Calculated properties

When the B$_{Si}$-Cr$_{i}$ complex in Si (charge 0, spin 5/2, about C3v symmetry, nucleus: Si with 4 Si at 2.34 to 2.46 Å and 1 Cr at 2.48 Å, 2.48 Å from the atom with the most spin, mean of 3 alike) is calculated with r2SCAN on HSE06 geometries, the spin density integrated over the atom's Voronoi cell is 0.126 electrons.
We ran DD-PBE0 on HSE06 geometries on the point defect V$_{Hf}$ in monoclinic HfO$_2$ [#14] (charge -3, spin 1/2, about C1 symmetry, nucleus: Hf with 7 O at 1.91 to 2.30 Å, 2.09 Å from the atom with the most spin) (remark: this charge is never the stable one) and found that its spin density integrated over the atom's Voronoi cell is -0.011 electrons.
When the As$_{Si}$-V$_{C}$ complex in 4H-CSi (4H polytype, charge +2, spin 1/2, on the hexagonal site of C and the hexagonal site of Si, about C3v symmetry, nucleus: Si with 4 C at 1.88 to 1.91 Å, 6.16 Å from the atom with the most spin, mean of 3 alike) is calculated with DD-PBE0 on HSE06 geometries, the spin density integrated over the atom's Voronoi cell is 0.008 electrons.
When the point defect Pt$_{Si}$ in β-N$_4$Si$_3$ [#176] (charge -1, spin 1/2, about C1 symmetry, nucleus: Si with 4 N at 1.65 to 1.75 Å, 3.09 Å from the atom with the most spin) is calculated with PBEsol on HSE06 geometries, the spin density integrated over the atom's Voronoi cell is 0.002 electrons.